hybrid DFT (HSE06) predicts that a neutral silicon-on-gold antisite defect in barium gold indium silicide BaAuIn2Si [I4mm] (25-atom supercell, elemental reference states) (remark: doubtful: it includes the strain energy of another functional's geometry) has a defect formation energy of 1.43 eV.
optB86b-vdW gives Y6NiSiGe [P-6] a volume of 24.2 Å³/atom.
GAM gives Ga substituting for Si in V2Si2O7 [C2/m] (1 in 6) (remark: doubtful: it includes the strain energy of another functional's geometry) a substitution energy of 2.92 eV.
TASK gives the (001) facet of aluminum phosphide AlP [P42/mnm] (film thickness 11.7 Å) a calculated band gap of 2.75 eV. In experiments on bulk AlP (F-43m), the band gap is 2.45 eV (300 K, indirect).
DFT (r2SCAN) gives the scandium carbide Sc4C3 [I-43d] an onset of strong absorption (10 per μm) of 1.477 eV, a reflectance at 589 nm of 45.53 %, a refractive index at 589 nm of 4.378, a refractive index at 193 nm of 2.243 and an extinction coefficient at 193 nm of 1.983.
r2SCAN+SOC predicts that Pt substituting for Ag in Mg4PdAg2 [R-3m] (1 in 8) has a substitution energy of -1.58 eV.
PET-OMat-S (machine-learned potential) predicts that Hf2AlN MAX phase has a bulk modulus of 151 GPa.
DFT (PBEsol) predicts that the lanthanum gallium antimonide La4GaSb [C2/c] has an elastic Debye temperature of 188.8 K.